ion-pair dissociation of gaseous NiI into Ni⁺ and I⁻ by electron impact; PBE0-D3(BJ)//ωB97X-D3(BJ) (remark: not checked against measurements); 0 K thermochemical limit for the reaction: 7.71 eV
aqueous cleavage of the Si-Si bond of SiH3-SiH3 (a cluster model of silicon) by water (helped by NH3), 1 M etchant, 3 more waters treated explicitly, associative channel; B3LYP-D4/C-PCM (remark: this method missed its lab check); free energy rise between the two structures that determine the ωB97M-V barrier (25 °C): 99.1 kJ mol⁻¹